Calculated properties

| crystal | symmetry | system | functional | remark | result |
|---|---|---|---|---|---|
| Ge(100)-(2×1) bearing one H and one SH per dimer, with the SH groups lined up along one side of the row | - | etch step (*Ge)2(*GeH)Ge(SH) + H2O(g) + H2O(g) → (*Ge)2(*GeH)Ge(OH) + H2O(g) + H2S(g) (H2O replacing SH, with a second H2O as the proton's relay), one Ge atom whose starting neighbours are S at 2.26, Ge at 2.45, Ge at 2.46 and Ge at 2.50 Å, A = 1.28 nm² | ωB97M-V//r²SCAN+rVV10 with a CCSD(T) cluster correction | r2SCAN+rVV10 missed its lab check on barriers | activation energy from the adsorbed state 1.63 eV; transition-state energy vs. reactants at infinite separation 0.65 eV; ETS − E_products(ads) 0.30 eV; maximum energy climb along the path through desorption, from any state to a later one 1.63 eV |
| beta-Ga2O3 | - | oxygen-site carbon paired with gallium-site beryllium, charge +1, at a 4-fold site of Ga, 4-fold site of Ga and a 3-fold site of O, C1 symmetry, local vibrational mode: the 3rd highest of 3, shared by the defect's Be and C | HSE06 at r²SCAN's lattice | its lab check passed, but had no case like this | harmonic frequency ω 1023 cm^-1 |
| amorphous In-Ga-Zn oxide (In:Ga:Zn = 1:4:1) | - | Ga atom (bonded to 4 O; to 5 O without the defect; 2.19 Å from the defect) at an O vacancy holding two H (charge +2; as one H on metal and a hydroxyl; the missing O was bonded to 2 Ga and 1 Zn; nearest metals Ga at 1.9 Å, Ga at 2.2 Å, Zn at 2.6 Å, Ga at 3.0 Å and Ga at 3.6 Å) | LAK on r²SCAN geometries | such values missed their lab check; a learned potential made the glass | C_Q(⁷¹Ga) -32.9 MHz |
| tetragonal MoSi2 | I4/mmm | cleavage fracture on a (001) plane decorated with Mn_Mo substitutional defects, C11b structure, 2.44 Mn per nm² or 1 per 4 primitive cells of the plane, charge-neutral cell, cleaved between atomic planes 1.33 Å apart, Si-terminated on both sides, Mn at the relaxed surface after cleavage | r²SCAN | - | partial charge on manganese from Bader analysis -0.02 e; closest Mn-Si contact 2.367 Å; height h_Mn above the highest host surface atom -1.41 Å; Mn magnetic moment 1.51 Bohr magnetons |
| Nb-substituted TaSi2(10-12) (Si-terminated, one Si → Nb, site depth 4.2 Å) | - | - | rev-vdW-DF2 | - | perpendicular height of niobium measured from the outermost atoms of the clean surface -3.99 Å; Δr(Nb) relative to the lattice site 0.25 Å; nearest-neighbor Nb–Si distance 2.66 Å; nearest-neighbor Nb–Ta distance 2.70 Å; QTAIM charge of Nb 0.56 e; max. host atom displacement 0.27 Å |
| ZnO (P63mc) with Tl on 2.78% of the Zn sites (1.2×10²¹ cm⁻³) | - | periodic array of neutral dopants, at the undoped r2SCAN lattice, no spin-orbit coupling | HSE06 on r²SCAN geometries | not checked against measurements; its carriers are neither clearly free nor bound | computed occupied–unoccupied gap of the doped cell on the sampled k-grid 0.009 eV |
| Al(C2H5)2F adsorbed on Al-terminated NiAl(100) | - | - | optB88-vdW//rev-vdW-DF2 | the same calculation in rev-vdW-DF2 missed its lab check; some starts fell apart, so it may be short-lived | adsorption energy ΔE_ads (exothermic negative) -2.16 eV; formation energy w.r.t. Al(s) + CH4(g) + HF(g) + H2(g) -0.90 eV |
| amorphous Ga-Zn oxide (Ga:Zn = 2:1) | - | O atom (of a hydroxyl; neighbours Zn at 1.98 Å (which has 4 O), Ga at 2.03 Å (5 O); H at 0.968 Å; 0.97 Å from the defect) at interstitial H (charge +1; as a hydroxyl; nearest metals Zn at 2.3 Å, Ga at 2.4 Å, Zn at 2.8 Å, Ga at 3.0 Å and Ga at 3.1 Å), 1 eV broadening, energy scale calibrated to ZnO's measured peak | r²SCAN with a full core hole | not checked against measurements; a learned potential made the glass | O K-edge XAS peak cross-section (1st of 3 peaks) 1.77 Mb; O K-edge absorption cross section at the 2nd of 3 peaks 1.02 Mb; O K-edge absorption cross section at the 3rd of 3 peaks 0.60 Mb |
| the aqueous equilibrium [Sn(H3SiO4)(H2O)4]⁺ ⇌ [Sn(H3SiO4)(OH)(H2O)2] + H2O + H⁺ | - | ligand, in any protonation state: silicate | r²SCAN-D4/SMD//B3LYP-D4 with no outer waters and a literature proton hydration energy | the same calculation in ωB97M-V/SMD missed its lab check; the method's mean absolute error on like measurements is 4.0 log units | acid dissociation exponent at 25 °C 0.5 |
| gas-phase dissociation ScH(NMe2)2⁻ → Sc(NMe2)2⁻ + H | - | - | ωB97M-V//ωB97X-D3(BJ) | not checked against measurements | ΔE of dissociation at 0 K 2.88 eV |
| dissociation of [Pd(C2HO4)(H2O)3]⁺ into [Pd(C2O4)(H2O)2], H2O and H⁺ in water | - | ligand, in any protonation state: oxalate | ωB97M-V/SMD//B3LYP-D4 with no outer waters and a literature proton hydration energy | this method missed its lab check; the method's mean absolute error on like measurements is 4.1 log units | acid dissociation exponent at 25 °C -9.1; ΔrG° at 25 °C -52.1 kJ/mol |
| dissociation of adsorbed AlBr3 into AlBr2* and Br* on Al-terminated ZrAl3(110) (D0₂₃ structure) | - | - | rev-vdW-DF2 | this method puts whole depositions too far uphill | ΔE_rxn (species adsorbed separately) -0.12 eV |